crystal	space group	experiment	functional	result
Ti4RuRh3	P4/mmm, tetragonal	-	r²SCAN	Fermi-level DOS projected onto Ti 3d orbitals (per eV per Ti atom) 1.08; Fermi-level DOS projected onto Ru 4d orbitals (per eV per Ru atom) 0.31; Fermi-level DOS projected onto Rh 4d orbitals (per eV per Rh atom) 0.72
NaTlMnBr4	P21/m, monoclinic	-	r2SCAN+U+rVV10	minimum manganese–bromine bond distance d_min 2.48 angstrom; minimum sodium–bromine bond distance d_min 2.92 angstrom; minimum thallium–bromine bond distance d_min 3.20 angstrom
ordered Hf0.75Ti0.25Ir3	P4/mmm, tetragonal	-	r²SCAN	E_form -0.8 eV per atom
rhombohedral CrCl3	-	CrCl3 (hexagonal): formation enthalpy -563.2 kJ/mol (298 K)	r2SCAN+U+rVV10	E_form -1.4 eV per atom
Y3Cu4Si4	Immm, orthorhombic	-	r²SCAN	R at λ = 450 nm 47 %; R at λ = 550 nm 46 %; R at λ = 633 nm 49 %; R at λ = 650 nm 50 %
Nb2Ni3S8	Pbam, orthorhombic	-	r2SCAN shifted to the HSE06 gap	static index of refraction (electronic only) 3.70; high-frequency dielectric constant 13.7; n at 589 nm 3.64; long-wavelength birefringence 0.221; optical anisotropy Δn (589 nm) 0.824; lowest photon energy with direct absorption coefficient α_dir ≥ 1 μm⁻¹ 1.07 eV
Ti4IrBi2	I4/mcm	-	r²SCAN	mean Ti Bader volume 12.4 Å^3; mean Ir Bader volume 23.5 Å^3; mean Bi Bader volume 35.2 Å^3
La4NiIn12	Im-3m, cubic	-	r²SCAN	modulus of rigidity (G) 38.8 GPa; Young's modulus 96.0 GPa; Poisson coefficient 0.24; volumetric mass density 7.59 g/cm^3; incompressibility K 61.1 GPa; elastic anisotropy index Aᵁ 0.02